Computed values

We ran transition-state theory on PBEsol with r2SCAN+rVV10's prefactor on one adsorbed titanium atom at a step with a triangular microfacet (B type) on the (111) surface of aluminum (remark: the same calculation in r2SCAN+rVV10 missed its lab check on barriers; the adatom is metastable, as it's lower once it enters or rearranges the surface; functionals disagree on its spin; the prefactor is assumed, and may be tenfold off; only a scale, as the barrier is under 3 kT) and found that its step-down rate per path via exchange with a step-edge atom at 25 °C is 2.6e+11 s⁻¹, its step-down rate per path via exchange with a step-edge atom at 100 °C is 4.2e+11 s⁻¹, its step-down rate per path via exchange with a step-edge atom at 250 °C is 7.2e+11 s⁻¹ and its step-down rate per path via exchange with a step-edge atom at 400 °C is 9.8e+11 s⁻¹.
When one adsorbed antimony atom at a step with a triangular microfacet (B type) on the (111) surface of rhodium is calculated with transition-state theory on RPBE with PBEsol's prefactor (remark: the same calculation in r2SCAN+rVV10 missed its lab check on barriers; the prefactor is assumed, and may be tenfold off), the step-down rate per path via exchange with a step-edge atom at 25 °C is 9800 s⁻¹, the step-down rate per path via exchange with a step-edge atom at 100 °C is 460000 s⁻¹, the step-down rate per path via exchange with a step-edge atom at 250 °C is 3.7e+07 s⁻¹ and the step-down rate per path via exchange with a step-edge atom at 400 °C is 4.2e+08 s⁻¹.
We ran transition-state theory on RPBE with r2SCAN+rVV10's prefactor on a single Co adatom at an A step (with a square microfacet) of Ag(111) (remark: the same calculation in r2SCAN+rVV10 missed its lab check on barriers; the prefactor is assumed, and may be tenfold off) and found that its step-down rate per path via exchange with a step-edge atom at 25 °C is 4e+09 s⁻¹, its step-down rate per path via exchange with a step-edge atom at 100 °C is 1.4e+10 s⁻¹ and its step-down rate per path via exchange with a step-edge atom at 250 °C is 5.9e+10 s⁻¹.
When a lone Sn adatom at a square-microfaceted A step on Ti(0001) is calculated with transition-state theory on PBEsol (remark: the same calculation in r2SCAN+rVV10 missed its lab check on barriers; the prefactor is assumed, and may be tenfold off), the step-down rate per path via exchange with a step-edge atom at 25 °C is 3.6e+09 s⁻¹, the step-down rate per path via exchange with a step-edge atom at 100 °C is 1.2e+10 s⁻¹ and the step-down rate per path via exchange with a step-edge atom at 250 °C is 5.1e+10 s⁻¹.
When a single Fe adatom at an A step (with a square microfacet) of Cu(111) is calculated with transition-state theory on r2SCAN+rVV10 (remark: this method missed its lab check on barriers; the prefactor is assumed, and may be tenfold off), the step-down rate per path via exchange with a step-edge atom at 25 °C is 1.4e+06 s⁻¹, the step-down rate per path via exchange with a step-edge atom at 100 °C is 2.4e+07 s⁻¹, the step-down rate per path via exchange with a step-edge atom at 250 °C is 6.3e+08 s⁻¹ and the step-down rate per path via exchange with a step-edge atom at 400 °C is 3.9e+09 s⁻¹.
We ran transition-state theory on RPBE on a single Mo adatom at an A step (with a square microfacet) of fcc Co(111) (remark: the same calculation in r2SCAN+rVV10 missed its lab check on barriers; the adatom is metastable, as it's lower once it enters or rearranges the surface; functionals disagree on its spin; the prefactor is assumed, and may be tenfold off) and found that its step-down rate per path via exchange with a step-edge atom at 25 °C is 5e+09 s⁻¹, its step-down rate per path via exchange with a step-edge atom at 100 °C is 1.8e+10 s⁻¹ and its step-down rate per path via exchange with a step-edge atom at 250 °C is 8.1e+10 s⁻¹.
We ran transition-state theory on PBEsol on a single Cr adatom at an A step (with a square microfacet) of Pt(111) (remark: the same calculation in r2SCAN+rVV10 missed its lab check on barriers; the prefactor is assumed, and may be tenfold off) and found that its step-down rate per path via exchange with a step-edge atom at 25 °C is 6.9e+08 s⁻¹, its step-down rate per path via exchange with a step-edge atom at 100 °C is 3.6e+09 s⁻¹, its step-down rate per path via exchange with a step-edge atom at 250 °C is 2.4e+10 s⁻¹ and its step-down rate per path via exchange with a step-edge atom at 400 °C is 6.8e+10 s⁻¹.